When orthorhombic MgNb₂Co₃Sb₃ (Imm2) (temperature: 600, bands: hse06, carriers: holes, doping: 19) is calculated with strained cells' stresses (r²SCAN), the longitudinal modulus, as AMSET was given it is 261 GPa. We ran r²SCANh on Li2CaSnGeTe4 (Cm) and found that its calculated least direct gap is 1.49 eV, its calculated band gap with spin-orbit coupling is 1.37 eV and its energy above competing phases is 61 meV/atom.